First-principles data

PBEsol+D3 run on Al₄As₆In₃Sb (space group #8) (remark: doubtful: the gap is so narrow that the bands may be inverted) finished: hole mass (harmonic mean over directions) = 0.294 m_e
rVV10 run on BiSbTe2I2 (space group Pm) finished: hole mass (harmonic mean over directions) = 0.565 m_e, shear modulus (Hill average) = 12.81 GPa, Young's modulus (Hill average) = 32.73 GPa, Poisson's ratio (Hill average) = 0.277
r2SCAN+D3(BJ)-ATM run on Ba₄Po₃S (space group #221) finished: hole mass (harmonic mean over directions) = 0.364 m_e
MVS run on Al₅GaN₆ (space group #157) finished: hole mass (harmonic mean over directions) = 0.713 m_e
DFT (PBEsol) run on ordered Ba₀.₅Sr₀.₅ScS₃ (space group #8) finished: hole mass (harmonic mean over directions) = 0.910 m_e, shear modulus (Hill average) = 18.87 GPa, Young's modulus (Hill average) = 48.38 GPa, Poisson's ratio (Hill average) = 0.282, longitudinal speed of sound in a polycrystal = 4.258 km/s
BEEF-vdW run on AlK₂Te₄Tl (space group #121) finished: hole mass (harmonic mean over directions) = 0.735 m_e, shear modulus (Hill average) = 9.77 GPa, Young's modulus (Hill average) = 24.67 GPa, highest zone-centre vibration of the computed cell = 276.8 cm⁻¹, energy of mixing from KTlTe2 and KAlTe2 in the I4/mcm structure = 7.038 meV/atom, Poisson's ratio (Hill average) = 0.262
DFT (r2SCAN) run on Cs2LiRhBr6 (space group P-3m1) (remark: doubtful) finished: hole mass (harmonic mean over directions) = 2.736 m_e
r2SCAN+D4 run on CaIO₆RbSr (space group #146) (remark: doubtful) finished: hole mass (harmonic mean over directions) = 3.389 m_e
vdW-DF-C09 run on Zn3Sn2SiP6 (space group C2) finished: hole mass (harmonic mean over directions) = 0.204 m_e
DFT (PBEsol) run on ordered MgGeAs₁.₅P₀.₅ (space group #5) finished: hole mass (harmonic mean over directions) = 0.173 m_e, shear modulus (Hill average) = 26.04 GPa, Young's modulus (Hill average) = 68.17 GPa, highest zone-centre vibration of the computed cell = 357.3 cm⁻¹, energy of mixing from MgGeP2 and MgGeAs2 in the I-42d structure = 1.635 meV/atom, Poisson's ratio (Hill average) = 0.309
DFT (PBEsol) run on ordered ZnSn₀.₅Ge₀.₅O₃ (space group #146) finished: hole mass (harmonic mean over directions) = 2.197 m_e, shear modulus (Hill average) = 47.25 GPa, Young's modulus (Hill average) = 129.5 GPa, elastic constant C11 = 317.3 GPa, elastic constant C12 = 152.5 GPa
DFT (r2SCAN) run on BeGe₂MgP₄ (space group #82) finished: hole mass (harmonic mean over directions) = 0.319 m_e
DFT (r2SCAN) run on AsBeK₂PRb₂ (space group #160) finished: hole mass (harmonic mean over directions) = 1.886 m_e, highest zone-centre vibration of the computed cell = 836.8 cm⁻¹, energy of mixing from Rb2K2BeAs2 and Rb2K2BeP2 in the R-3m structure = 0.396 meV/atom
DFT (r2SCAN) run on RbLiCdS2 (space group P3m1) finished: hole mass (harmonic mean over directions) = 0.778 m_e
DFT (PBEsol) run on ordered Hg₀.₄Zn₀.₆S₀.₈Se₀.₂ (space group #119) finished: hole mass (harmonic mean over directions) = 0.153 m_e
DFT (r2SCAN) run on Cs₂F₆InRb (space group #148) (remark: doubtful) finished: hole mass (harmonic mean over directions) = 2.264 m_e